{"compound": "amorphous In-Ga-Zn oxide (In:Ga:Zn = 5:1:3)", "system": "O atom (neighbours Zn at 1.91 Å (which has 4 O), Zn at 1.99 Å (5 O), In at 2.13 Å (5 O), Zn at 2.35 Å (5 O)), defect-free, quenched sample 2, 1 eV broadening, energy scale calibrated to ZnO's measured peak", "method": "r2SCAN with half a core hole", "remark": "such values missed their lab check; a learned potential made the glass", "O K-edge onset energy (σ = 0.25 Mb) [eV]": 531.35, "O K-edge XAS centroid (528–548 eV) [eV]": 538.42, "O K-edge NEXAFS peak energy (sole peak) [eV]": 534.3}
{"compound": "a-In–Ga–Zn–O with cation ratio In:Ga:Zn = 10:1:1", "system": "O atom (neighbours In at 2.08 Å (which has 5 O), In at 2.14 Å (6 O), In at 2.25 Å (6 O)), non-defective cell, melt-quench realization 4, spectrum broadened by 1 eV, photon energies calibrated using the experimental ZnO peak", "method": "r2SCAN with half a core hole", "remark": "such values missed their lab check; a learned potential made the glass", "O K-edge onset energy (σ = 0.25 Mb) [eV]": 530.42, "O K-edge XAS centroid (528–548 eV) [eV]": 538.29, "E_peak (O K-edge XAS, peak 1 of 3) [eV]": 532.8, "E_peak (O K-edge XAS, 2nd of 3 peaks) [eV]": 538.4, "oxygen K-edge NEXAFS peak position (3rd peak out of 3) [eV]": 540.8}
{"compound": "In-Ga-O in the amorphous phase (In:Ga at. ratio 3:1)", "system": "O atom (neighbours Ga at 1.88 Å (which has 4 O), Ga at 1.94 Å (5 O), In at 2.12 Å (5 O); 2.93 Å from the defect) at an O vacancy (charge 0; the missing O was bonded to 3 In and 1 Ga; nearest metals Ga at 1.6 Å, In at 1.9 Å, In at 2.4 Å, In at 2.5 Å and In at 3.7 Å), broadened by 1 eV, energy scale aligned to the experimental peak of ZnO", "method": "r2SCAN with half a core hole", "remark": "such values missed their lab check; a learned potential made the glass", "O K-edge onset energy (σ = 0.25 Mb) [eV]": 531.25, "O K-edge XAS centroid (528–548 eV) [eV]": 539.35, "E_peak (O K-edge XAS, peak 1 of 5) [eV]": 532.9, "E_peak (O K-edge XAS, 2nd of 5 peaks) [eV]": 534.8, "oxygen K-edge NEXAFS peak position (3rd peak out of 5) [eV]": 539.6, "4th peak energy in O K-XANES (of 5 peaks) [eV]": 541.4}
{"compound": "amorphous InGaZnO4 with a low mass density of 5.24 g cm⁻³", "system": "O atom (neighbours Ga at 2.02 Å (which has 5 O), Ga at 2.08 Å (4 O), In at 2.14 Å (4 O), In at 2.24 Å (5 O)), non-defective cell, melt-quench realization 3, spectrum broadened by 1 eV, photon energies calibrated using the experimental ZnO peak", "method": "LAK with a full core hole on r2SCAN geometries", "remark": "such values missed their lab check; a learned potential made the glass", "O K-edge onset energy (σ = 0.25 Mb) [eV]": 531.27, "O K-edge XAS centroid (528–548 eV) [eV]": 538.25, "E_peak (O K-edge XAS, peak 1 of 4) [eV]": 536.0, "E_peak (O K-edge XAS, 2nd of 4 peaks) [eV]": 538.2, "oxygen K-edge NEXAFS peak position (3rd peak out of 4) [eV]": 541.1, "4th peak energy in O K-XANES (of 4 peaks) [eV]": 545.3}